Calculated properties

Task: estimate the r2SCAN result for SrAl2O4 (C2).
Answer: ΔE(VB1–VB2) 0.02 eV

Task: estimate the r2SCAN result for RbK2AuO2 (Pnnm).
Answer: ΔE(VB1–VB2) 0.00 eV

Task: estimate the r2SCAN result for FePS (P21/c).
Answer: ΔE(VB1–VB2) 0.00 eV

Q: What does r²SCAN+rVV10 give for HgGaSeBr (P3m1)?
A: The ΔE(VB1–VB2) is 1.78 eV.

Q: What does r2SCAN give for Sr2P7Br (P213)?
A: The ΔE(VB1–VB2) is 0.00 eV.

Q: What does r2SCAN give for Ag4SiS4 (C2)?
A: The ΔE(VB1–VB2) is 0.41 eV.

Q: What does r2SCAN give for zinc monoxide (ZnO) (P3m1)?
A: The ΔE(VB1–VB2) is 0.00 eV.

Q: What does r2SCAN give for Ba2AlNbS6 (barium aluminum niobium sulfide) (R-3m)?
A: The ΔE(VB1–VB2) is 0.25 eV.

Q: What does r2SCAN give for barium indium oxide (Ba2In2O5) (Pmm2)?
A: The ΔE(VB1–VB2) is 0.19 eV.

Q: What does r²SCAN+rVV10 give for Rb2LiIrCl6 (rubidium lithium iridium chloride) (P-3m1)?
A: The ΔE(VB1–VB2) is 0.02 eV.

Q: What does r²SCAN+rVV10 give for C8H12Cl2N2O2 (P-1)?
A: The ΔE(VB1–VB2) is 0.17 eV.

Q: What does r2SCAN give for bytízite (Cu3SbSe3)?
A: The ΔE(VB1–VB2) is 0.16 eV.

Q: What does r²SCAN+rVV10 give for K2ZnBr3Cl (P21/m)?
A: The ΔE(VB1–VB2) is 0.00 eV.

Task: estimate the r2SCAN result for YCuZnAs2 (P3m1).
Answer: ΔE(VB1–VB2) 0.00 eV

Task: estimate the r2SCAN result for aluminum orthovanadate (AlVO4) (P-1).
Answer: ΔE(VB1–VB2) 0.01 eV

Task: estimate the r2SCAN result for strontium metagermanate (SrGeO3) (P212121).
Answer: ΔE(VB1–VB2) 0.00 eV